DFT results

| Formula | Symmetry | Theory | Result |
|---|---|---|---|
| hexagonal Sn3PdIr2Sc3 | No. 189 | r²SCAN | electronic DOS at the Fermi energy 0.18 per eV per atom |
| Fr2HgCl2F2 | I4/mmm | r²SCAN+rVV10 shifted to the HSE06 gap | n(0) 1.73; high-frequency dielectric constant 3.01; RI at 589 nm 1.76; Δn (long-wavelength limit) 0.109; birefringence Δn at 589 nm 0.119; ν_d 36 |
| cubic TiZnF6 | No. 225 | r²SCAN | energy separation to the next conduction band 0.00 eV; hole effective mass m_p* 1.5 m_e; hole DOS effective mass 13 m_e; valence band effective density of states N_v at 300 K 1.2e+21 per cm³; splitting of the top two valence bands 0.00 eV |
| rhombohedral Ni3Li3IO8 | No. 166 | r²SCAN+U shifted to the HSE06 gap | calculated optical absorption onset relative to E_g 0.91 eV; direct absorption onset at α = 10 μm⁻¹ 5.23 eV; α_dir(589 nm) 0.00 per μm; theoretical maximum power conversion efficiency of a 0.5 μm thick solar cell from direct absorption 1.6 % |